Simulation summary

ZnCr<sub>2</sub>O<sub>4</sub> (zinc chromium oxide) [I4<sub>1</sub>/amd], N atom occupying an O lattice site (N<sub>O</sub>), 1 out of 16 by PBEsol (remark: doubtful: it includes the strain energy of another functional's geometry) → energy of substitution 3.0 eV
ordered Zr<sub>0.5</sub>Ti<sub>0.5</sub>Te<sub>2</sub> [P2/m], vanadium atom occupying a Ti lattice site, 1 out of 4 by MACE-MPA-0 (machine-learned potential) (remark: doubtful: it includes the strain energy of another functional's geometry) → energy of substitution 1.3 eV
MgSnAs<sub>2</sub> (magnesium tin arsenide) [R3m], C atom occupying an As lattice site (C<sub>As</sub>) (next to 3 Mg and 1 Sn), 1 out of 14 by PBEsol → energy of substitution 2.6 eV
Ti<sub>2</sub>IrPtSi<sub>4</sub> (titanium iridium platinum silicide) [Pm], Hf atom occupying a Ti lattice site (Hf<sub>Ti</sub>) (site 2 of 2), 1 out of 8 by r²SCAN (remark: doubtful: it includes the strain energy of another functional's geometry) → energy of substitution 0.4 eV
C1 Hf1 N1 Nb1 [R3m], Zr atom occupying a Nb lattice site (Zr<sub>Nb</sub>), 1 out of 7 by PBEsol → energy of substitution -1.0 eV
Ga3AlN2P2 [P3m1], C substituting for N (next to 3 Al and 1 Ga), 1 in 8 by PBE+D3(BJ) (remark: doubtful: it includes the strain energy of another functional's geometry) → energy of substitution 1.7 eV
Nb4As3P [C2], C substituting for As (site 2 of 2), 1 in 12 by r2SCAN+SOC (remark: doubtful: it includes the strain energy of another functional's geometry) → energy of substitution 2.1 eV
kesterite Cu<sub>2</sub>ZnSnS<sub>4</sub>, Sb atom occupying a Sn lattice site (Sb<sub>Sn</sub>), 1 out of 4 by MACE-MPA-0 (machine-learned potential) → energy of substitution 1.1 eV
GaAl<sub>5</sub>As<sub>6</sub> (gallium aluminum arsenide) [Pmm2], S atom occupying an As lattice site (S<sub>As</sub>) (site 2 of 4), 1 out of 12 by r²SCAN (remark: doubtful: it includes the strain energy of another functional's geometry) → energy of substitution 0.5 eV
H-phase Ti<sub>2</sub>AlC, P atom occupying a C lattice site (P<sub>C</sub>), 1 out of 8 by LDA (remark: doubtful: it includes the strain energy of another functional's geometry) → energy of substitution 0.9 eV
Hf5 N1 Si3 [P6<sub>3</sub>/mcm], vanadium atom occupying a Hf lattice site (8-fold site), 1 out of 20 by MACE-MPA-0 (machine-learned potential) → energy of substitution 0.4 eV
SnSSe [P3m1], Al substituting for Sn (next to 6 S), 1 in 8 by rev-vdW-DF2 → energy of substitution -0.8 eV
CuAu-type In<sub>0.5</sub>Ga<sub>0.5</sub>As, Pb atom occupying a Ga lattice site (Pb<sub>Ga</sub>), 1 out of 8 by r²SCAN (remark: doubtful) → energy of substitution 1.5 eV
cubic Laves phase Au<sub>2</sub>Bi, Ge atom occupying a Bi lattice site (Ge<sub>Bi</sub>), 1 out of 8 by PET-MAD-S 1.6 (machine-learned potential) → energy of substitution 0.9 eV
Pt-Cu-Al compound Pt<sub>2</sub>CuAl<sub>2</sub> [P3m1], Co atom occupying a Pt lattice site (Co<sub>Pt</sub>) (next to 5 Al, 3 Cu and 3 Pt), 1 out of 12 by PBEsol (remark: doubtful) → energy of substitution 1.2 eV
Ge1 Mg1 O6 Sn4 [Pmm2], F atom occupying an O lattice site (F<sub>O</sub>) (next to 2 Mg), 1 out of 12 by r²SCAN (remark: doubtful: it includes the strain energy of another functional's geometry) → energy of substitution -0.7 eV
tetragonal WSi<sub>2</sub> [I4/mmm], Ta atom occupying a W lattice site (Ta<sub>W</sub>), -3.6% biaxial strain in the (001) plane, 1/9 doping by PET-OMAD-S (machine-learned potential) → energy of substitution 0.0 eV
W3MoS4Se4 [P3m1], As substituting for S (site 3 of 4), 1 in 12 by PET-OMat-S+D3(BJ) (machine-learned potential) → energy of substitution 1.7 eV
TiSnO<sub>4</sub> (titanium tin oxide) [Cmmm], Zr atom occupying a Ti lattice site (Zr<sub>Ti</sub>), 1 out of 4 by LDA → energy of substitution -0.9 eV
Mo1 Se1 Te1 [P-6m2], Bi atom occupying a Te lattice site (Bi<sub>Te</sub>), 1 out of 8 by optB88-vdW (remark: doubtful: it includes the strain energy of another functional's geometry) → energy of substitution 1.4 eV
ordered Zr<sub>0.5</sub>Ti<sub>0.5</sub>H [Pmmm], W atom occupying a Ti lattice site (W<sub>Ti</sub>), 1 out of 8 by PET-OMat-S (machine-learned potential) → energy of substitution 1.3 eV
ordered AlP<sub>0.5</sub>As<sub>0.5</sub> [R3m], Mg atom occupying an Al lattice site (Mg<sub>Al</sub>) (next to 1 As and 3 P), 1 out of 14 by MACE-MPA-0 (machine-learned potential) → energy of substitution 0.5 eV
ordered In<sub>0.5</sub>Ga<sub>0.5</sub>Se<sub>0.5</sub>Te<sub>0.5</sub> [P-6m2], Si atom occupying a Ga lattice site (Si<sub>Ga</sub>), 1 in every 8, with -0.5% equibiaxial strain parallel to (0001) in the ordered crystal's frame by PBEsol+D3 (remark: doubtful: it includes the strain energy of another functional's geometry) → energy of substitution 1.5 eV
omeiite (OsAs2) [Pnnm], Ge substituting for As, 1 in 16 by r²SCAN → energy of substitution 1.0 eV